DFT results

| Formula | System | Method | Remark | Result |
|---|---|---|---|---|
| Zn0.67Mg0.33O:Se (wurtzite, 4.17% of anion sites substituted) | zero external stress, random alloy modelled by one Zn32Mg16O46Se2 SQS | hybrid DFT (HSE06) | not checked against measurements | low-frequency dielectric constant for E ⊥ c, clamped cell 7.37; ε_∥(0) for E ∥ c at fixed strain 8.56 |
| a-Ga-Zn-O (cation ratio Ga:Zn = 1:1) | O atom (bonded to 2 Ga and 2 Zn at 1.84 to 2.06 Å), quenched sample no. 8, free of defects | r2SCAN with semicore states | such values missed their lab check; a learned potential made the glass | ¹⁷O C_Q -3.09 MHz |
| clean Pt(111) | N atom (bonded to 2 C and Hf, and to Pt of the surface; one of 2 alike) of intact adsorbed Hf(NMe2)4, adsorbed at a surface density of 0.94 × 10¹⁴ per cm² | r2SCAN ΔSCF on r2SCAN+rVV10 geometries | its lab check passed, but had no case like this | N 1s core-level binding energy relative to E_F (calibrated against one experimental peak) 397.94 eV |
| interstitial O atom close to the interface of HfO2/SiO2 with Si0.75Ge0.25(001) pseudomorphically strained to Si | in amorphous SiO2, 0.9 Å from interface 1, where the upper (001) face of Si0.75Ge0.25 meets SiO2, in charge state 0 bonded to 2 Si, in charge state -2 to 2 Si | hybrid DFT (HSE06) | one site in one model; its rebonding leaves an atom further out short of a bond; the defect moves or rebonds away from this site; not converged with the cell's size; its depth differs with its charge; this method missed its lab check | effective correlation energy U_eff at charge state -1 -2.09 eV |